First-principles data

| Crystal | Case | Theory | Remark | q_Bader(attacked Si) [e] | Bader charge q(H) of the leaving atom [e] | q_Bader(S of the molecule) [e] | Bader charge on the transferred H atom [e] |
|---|---|---|---|---|---|---|---|
| hydrogenated amorphous silicon carbonitride (SiCN:H) with 39% H (modelled as Si36N22C28H54) | reaction Si-H + H2S → Si-SH + H2 of one molecule with one Si-H bond, at one 1.49 Å bond picked as typical, with the attacked Si bonded to H at 1.49, N at 1.73, N at 1.78 and C at 1.95 Å, and the leaving H to 1 Si, at the transition state | r2SCAN+rVV10 | the glass is a bond-switching model | 2.87 | -0.16 | -0.50 | 0.00 |